r²SCAN+D3(BJ) gives C₁₂H₃₂N₂O₉ (C2) an electron effective mass m* of 3.03 m₀. r2SCAN gives Mg₂TaN₃ (C2/c) an electron effective mass m* of 0.61 m₀. HSE06 gives KAu₂P (I-42d) (-1.5% biaxial strain in the (001) plane) (remark: doubtful) an electron effective mass m* of 0.16 m₀. PBEsol+D3(BJ) predicts that AsOF (P2₁) (-0.5% biaxial strain in the (010) plane) has an electron effective mass m* of 1.10 m₀. vdW-DF-C09 predicts that Li₂Ba₂AsBi (Ama2) has an electron effective mass m* of 0.30 m₀. HISS predicts that C7H3IN4 (P21) (at 1.5 GPa) has an electron effective mass m* of 3.72 m₀. r2SCAN gives Sr₂V₂O₇ (C2/m) (remark: doubtful) an electron effective mass m* of 2.36 m₀. HSE06 predicts that CaCu2Se2 (P-3m1) has an electron effective mass m* of 0.16 m₀. PBEsol predicts that InAl₄As₄Sb (I-4m2) has an electron effective mass m* of 0.09 m₀. MN12-SX gives As₂SSe₂ (C2/m) (at 1 GPa) an electron effective mass m* of 0.19 m₀. r2SCAN gives ordered Mg₀.₁₂₅Zn₀.₈₇₅O (Cm) (-0.8% biaxial strain in the (100) plane) an electron effective mass m* of 0.22 m₀. r²SCAN+D4 gives C₇H₈S (P2₁) (+3.6% biaxial strain in the (010) plane) an electron effective mass m* of 1.41 m₀.